First-principles data

Within DFT-PBEsol, KBiS2 in C2/c is found to have a D_calc of 4.51 g/cc and an energy above the convex hull of competing phases of 65 meV atom⁻¹.
Substitutional Be on the Al site (BeAl) in tetragonal ordered In0.25Ga0.25Al0.5N in I-4, tetragonal was studied in r²SCAN, against HSE06's band edges, where its donor ionization energy ΔED from the conduction band edge equals 3.05 eV, its acceptor ionisation energy (EA − EV) equals 1.02 eV and its depth of the defect's deepest level from the nearer band edge equals 1.02 eV.